Within r²SCAN, amorphous indium gallium zinc oxide (In:Ga:Zn = 1:3:2 in atomic ratio) with interstitial fluorine (site where it relaxes to a fluoride ion in the -1 charge state, d(F–Zn) = 1.97, 2.03, 2.15 Å, E_F = E_C, μ_F = ½E(F2)) (remark: a learned potential made the glass; not checked against measurements; one site in one model) is found to have a charged-state formation energy (q = -1) of -3.17 eV.
An O atom (bonded to 1 In, 1 Ga and 1 Zn; 3.90 Å from the defect) at interstitial H (charge -1; as H on metal; nearest metals In at 1.9 Å, In at 1.9 Å, Zn at 2.9 Å, Ga at 3.1 Å and Zn at 3.7 Å) in amorphous InGaZnO4 quenched at 270 K/ps was studied in r²SCAN (remark: not checked against measurements; a learned potential made the glass; usually not the lowest form at this charge; without the cell's charged background, about 0.2 eV higher per unit of positive charge; with the core hole its sign may differ), where its initial-state O 1s core-level shift (CLS) from the mean O binding energy in the defect-free film equals -0.20 eV and its initial-state chemical shift of the O 1s XPS binding energy from the same atom's defect-free value equals -0.19 eV.
the sodium–copper neutral-atom pair in isolation (lowest-lying state found, measured from the free-atom dissociation limit) was studied in scalar-relativistic ωB97M-V (remark: not checked against measurements), where its interatomic potential energy U(r) at r = 0.15 Å equals 10725.6 eV, its interatomic potential energy U(r) at r = 0.2 Å equals 6123.2 eV, its interatomic potential energy U(r) at r = 0.25 Å equals 3896.2 eV, its interatomic potential energy U(r) at r = 0.3 Å equals 2578.3 eV, its interatomic potential energy U(r) at r = 0.35 Å equals 1731.0 eV and its interatomic potential energy U(r) at r = 0.4 Å equals 1197.8 eV.
Within LAK ΔSCF on r2SCAN geometries, a Zn atom (neighbours O at 1.95, 2.00 and 2.21 Å; H at 1.58 Å; nearest metal Ga at 3.11 Å; 1.58 Å from the defect) at interstitial H (charge -1; as H on metal; nearest metals Zn at 1.6 Å, Ga at 2.2 Å, Ga at 2.4 Å, Ga at 2.9 Å and Ga at 3.0 Å) in a-GaZnO (Ga:Zn = 1:1) (remark: not checked against measurements; a learned potential made the glass; usually not the lowest form at this charge; without the cell's charged background, about 0.2 eV higher per unit of positive charge) is found to have a Zn 2p XPS binding energy shift vs. the mean over Zn atoms in the defect-free film of 0.12 eV.
Within harmonic transition-state theory on RPBE//rev-vdW-DF2, the reaction Al(acac)* → Al* + acac* on Al-terminated RuAl(100) (acac: acetylacetonate) is found to have a log10(k_f/s⁻¹) at 200 °C of 5.4, a log10(k_f/s⁻¹) at 300 °C of 7.0, a log10(k_f/s⁻¹) at 400 °C of 8.1 and a log10 of the reverse rate constant in s⁻¹ at 300 °C, per site at unit coverages of 12.1.
the gas-phase reaction RhCl(PF3)2 → RhCl(PF3) + PF3 was studied in a collision-limit estimate on r2SCAN-D4//PBE0-D3(BJ) with Lindemann falloff (remark: not checked against measurements; spin-orbit coupling is treated only roughly; a ground state's spin is unsure; the products need a change of spin), where its log10 of the upper-bound first-order rate constant (s⁻¹) at 300 °C under 100 Pa of N2 equals -0.9.
w-Al0.75Sc0.25N with 12.5% Ge and 4.17% compensating vacancies on the cation sublattice (fully relaxed, single Al28Sc12Ge6N48 SQS) was studied in r2SCAN+rVV10 (remark: this method missed its lab check), where its in-plane optical dielectric constant (perpendicular to c) equals 4.95 and its ε_∞,∥ equals 5.15.
Within B2GP-PLYP-D3(BJ)//ωB97X-D3(BJ), the dissociative attachment process e + SeO2(OH) → O⁻ + SeO(OH) in the gas phase (remark: not checked against measurements) is found to have a thermodynamic threshold energy at 0 K of 1.06 eV.
Within scalar-relativistic PBE0, the carbon–tellurium neutral-atom pair in isolation (lowest-lying state found, measured from the free-atom dissociation limit) (remark: not checked against measurements) is found to have an interatomic potential energy U(r) at r = 0.45 Å of 907.8 eV, an interatomic potential energy U(r) at r = 0.5 Å of 679.1 eV, an interatomic potential energy U(r) at r = 0.6 Å of 388.5 eV, an interatomic potential energy U(r) at r = 0.7 Å of 231.4 eV, an interatomic potential energy U(r) at r = 0.8 Å of 144.1 eV and an interatomic potential energy U(r) at r = 0.9 Å of 93.06 eV.
Within PBEsol at r2SCAN's lattice, a Si-on-C antisite defect neighboring substitutional vanadium on the Si site in 4H-silicon carbide (4H polytype, charge +1, C3v symmetry, atom: the defect's Si, with 3 Si and 1 V as neighbours) is found to have a highest local vibrational mode (LVM) frequency with only this atom allowed to move of 454 cm-1.
Within rev-vdW-DF2 on r2SCAN+rVV10 geometries, one He atom in amorphous-phase Al2O3 (in the ring of 4 Al and 4 O forming one cell's limiting constriction, whose centre lies 1.91 Å from the nearest atom of the undistorted network, shortest contact 2.05 Å for He···O) (remark: not checked against measurements; a learned potential made the glass) is found to have an E_a for permeation (highest transition state on the easiest route through the glass vs. the free gas) of 1.61 eV and an overall diffusion barrier along the optimal minimum-energy path (MEP) through the glass, referenced to the lowest-energy site of 1.44 eV.
Within PBEsol ΔSCF on r2SCAN+rVV10 geometries, an O atom (bonded to C and Si; accepting an H bond from O) of intact adsorbed Si(nPr)(OMe)3 on hydroxylated m-HfO2(-111) with terminal and bridging OH coverages of 2.3 and 2.3 nm⁻² (adsorbate coverage of 0.76 per nm²) (remark: its lab check passed, but had no case like this) is found to have an O 1s core ionization energy (relative to the vacuum level of the surface with no adsorbate, calibrated using one experimental peak) of 537.33 eV and an O 1s binding energy shift relative to the substrate peak of 1.99 eV.
Within HSE06 on r2SCAN geometries, a Ga atom (bonded to 4 O; to 5 O without the defect; 2.48 Å from the defect) at an O vacancy (charge +2; the missing O was bonded to 4 Ga; nearest metals Ga at 2.2 Å, Ga at 2.2 Å, Ga at 2.5 Å, Ga at 2.7 Å and Ga at 3.5 Å) in a-InGaO (In:Ga = 1:5) (remark: such values missed their lab check; a learned potential made the glass) is found to have a C_Q (e²qQ/h) of ⁷¹Ga of 32.1 MHz.
Within r2SCAN ΔSCF on r2SCAN+rVV10 geometries, a surface W atom (bonded to 10 W, and to 2 O of the adsorbate; 0.1 Å above the adsorbate-free surface's top heavy atom) beside reacted H2O2 (split into 2 × OH (on W)) on clean W(110) surface (adsorbate coverage of 0.88 per nm²) (remark: its lab check passed, but had no case like this; other products may be lower) is found to have a W 4f7/2 core-electron binding energy (CEBE) from E_F on a scale anchored to one measured line of 31.55 eV, a W 4f7/2 binding energy shift relative to the substrate peak of 0.16 eV, a ΔBE_initial(W 4f7/2) vs. substrate peak of 0.40 eV and a core-hole screening contribution to the W 4f7/2 BE shift relative to the substrate signal of -0.24 eV.
vacancy-compensated Mg-doped Pca2₁ Hf0.5Zr0.5O2, Mg on 3.12% of cation sites and vacancies on 1.56% of O sites ((111) film, +1% biaxial strain, Zr16Hf15MgO63 SQS cell, homogeneous polarization switching with polar and spacer layers interchanged) was studied in r²SCAN (remark: not checked against measurements), where its energy of the switched state referenced to the as-built state, dopants staying on the same sites equals 14.5 meV per formula unit and its ferroelectric polarization P_s along c, half of the total reversal 2P_s equals 45.8 μC cm⁻².
Within ωB97X-D3(BJ), gaseous Rh(OH) (name: hydroxorhodium) is found to have a zero-point vibrational energy of 0.321 eV.